{"compound": "TaTi3C4", "space_group": "Pm-3m", "system": "Ge substituting for C (next to 2 Ta and 4 Ti), 1 in 16", "method": "DFT-LDA", "remark": "doubtful: it includes the strain energy of another functional's geometry", "energy of substitution [eV]": 4.0}
{"compound": "monoclinic HfTi2GeO8", "space_group": "Pm", "system": "neutral germanium interstitial (Ge_{i}), 24-atom cell, chemical potentials of the pure elements", "method": "hybrid DFT (HSE06)", "remark": "doubtful: it includes the strain energy of another functional's geometry", "defect formation enthalpy ΔHf [eV]": 2.3}
{"compound": "tetragonal CsRbCa2Bi2", "space_group": "P4mm", "system": "neutral cesium-site vacancy (V_{Cs}), 24 atoms/cell", "method": "BLYP", "remark": "doubtful", "net μ_spin per cell [μ_B]": 0.004, "maximum local spin moment [μ_B]": 0.000}
{"compound": "Pd7Cu2", "space_group": "C2/m", "method": "hybrid DFT (HSE06)", "ΔEf [eV atom⁻¹]": -0.1}
{"compound": "monoclinic BaCaFeN2", "space_group": "C2/m", "method": "DFT (PBEsol)", "remark": "not the ground state", "cell volume per atom [A^3/atom]": 19}
{"compound": "InP", "system": "(110) film, about 10 Å thick, with Sb for the outermost P", "method": "DFT (PBEsol)", "CBM depth below vacuum [eV]": 4.0}
{"compound": "Rb2ZrF6", "space_group": "P-3m1", "system": "S substituting for F, 1 in 18", "method": "hybrid DFT (HSE06)", "computed largest gap near EF [eV]": 3.500, "computed E_LUMO − E_HOMO [eV]": 2.170, "net μ_spin per cell [μ_B]": 1, "maximum local spin moment [μ_B]": 0.724}
{"compound": "WPt2Ni", "space_group": "I4/mmm", "method": "MACE-MPA-0 (machine-learned potential)", "VRH shear modulus G [GPa]": 116.2, "VRH-averaged elastic modulus E [GPa]": 308.9, "C11 [GPa]": 406.8, "C12 [GPa]": 260.5, "C13 [GPa]": 230.8, "C33 [GPa]": 456.4}
{"compound": "Fe2IrAl3", "space_group": "P4/mmm", "method": "hybrid DFT (HSE06)", "net magnetization [μ_B/atom]": 0.7}
{"compound": "ε-InSe", "space_group": "P-6m2", "system": "Ag substituting for Se (site 1 of 2), 1 in 16", "method": "rVV10", "remark": "doubtful: the moment doesn't fit the electron count, so bands are partly filled on this k-mesh", "net μ_spin per cell [μ_B]": 0.803, "maximum local spin moment [μ_B]": 0.060}
{"compound": "tetragonal HfZrTi3N5", "space_group": "I4mm", "system": "neutral titanium-site vacancy (V_{Ti}) (site 1 of 3), 50 atoms/cell", "method": "DFT (PBEsol)", "mean density of states in a window of roughly ±0.4 eV centred on EF [states/eV per atom]": 0.369}
{"compound": "orthorhombic NbCoP", "space_group": "Pnma", "system": "(100) facet, 6.1 Å thin film", "method": "hybrid DFT (HSE06)", "remark": "doubtful: it includes the strain energy of another functional's geometry", "surface energy γ [J/m2]": 2.9}
{"compound": "Ga2TeS", "system": "neutral gallium-site vacancy (V_{Ga}) (next to 1 Ga, 2 S and 1 Te) in a sheet, 32 atoms/cell", "method": "DFT (r2SCAN)", "net μ_spin per cell [μ_B]": 1, "maximum local spin moment [μ_B]": 0.070}
{"compound": "orthorhombic TiRh6Al5", "space_group": "Cmmm", "system": "neutral aluminum-site vacancy (V_{Al}) (site 1 of 3), 36-atom cell, chemical potentials of the pure elements", "method": "rev-vdW-DF2", "remark": "doubtful: it includes the strain energy of another functional's geometry", "defect formation enthalpy ΔHf [eV]": 2.0}
{"compound": "trigonal Zr2C", "space_group": "P-3m1", "method": "MACE-MPA-0 (machine-learned potential)", "VRH shear modulus G [GPa]": 58.88, "VRH-averaged elastic modulus E [GPa]": 150.5, "C11 [GPa]": 248.5, "C12 [GPa]": 62.07, "C13 [GPa]": 59.64, "C33 [GPa]": 173.4}
{"compound": "rhombohedral CoPt2Cu2", "space_group": "R3m", "system": "(11-20) facet, 4.0 Å thin film", "method": "DFT (PBEsol)", "surface energy γ [J/m2]": 2.3}